First-principles data

At the HSE06 level, ordered Zr0.5Ti0.5C (space group Pmmn) shows a B0 of 251 GPa.
At the PET-OMat-S (machine-learned potential) level, the Ni-Rh compound Ni3Rh (space group Pm-3m) shows a B0 of 198 GPa.
At the PBEsol level, ordered Mg0.75Cd0.25Se (space group P-43m) shows a B0 of 49 GPa.
At the LDA level, TaNb2Au6 (space group R-3m) shows a B0 of 225 GPa.
At the SevenNet-0 (machine-learned potential) level, Ti5NbCN5 (space group P3m1) shows a B0 of 281 GPa.
According to AM05, ordered Ba3Sn0.5Ge0.5O (space group Fm-3m) has a B0 of 39 GPa.
At the MACE-MPA-0 (machine-learned potential) level, ordered LaInSi1.5Ge0.5 (space group P3m1) shows a B0 of 65 GPa.
According to MACE-MPA-0 (machine-learned potential), the niobium platinum nitride Nb3PtN (space group Pmmm) has a B0 of 214 GPa.